Simulation summary

With r2SCAN+rVV10, we obtain for a loss peak (mostly the O-H stretch of hydrogen-bonded OH bonded to Si; the lower in wavenumber of 2 such) in the infrared difference spectrum (after less before, reacting groups only, field normal to the surface, 20 cm-1 line width) of the step Ta-O-H* + HfCl4 → Ta-O-HfCl3* + HCl (earlier: TaCl5 binds at O-H and loses Cl as HCl, then H2O replaces the grafted group's Cl with OH, releasing HCl (four times)) on hydroxylated (101) face of α-cristobalite SiO2 with 4.9 OH nm⁻² present as single silanols (1.6 nm² supercell) (remark: not checked against measurements; the product may have lower forms) an infrared (IR) absorption intensity lost per simulation cell, as for one line of the same height of 280 km/mol.